According to optB88-vdW, a 2D slab of BN (P-6m2) (2 layers) (remark: doubtful) has an EA of 1.77 eV. In the lab, BN (cubic, F-43m) shows an electron affinity of -0.3 eV.
According to GGA-PBE, the point defect v_In⁰ in ordered In0.25Ga0.25Al0.5N (I-4) (32-atom cell, from the pure elements) has a formation energy of 5.19 eV.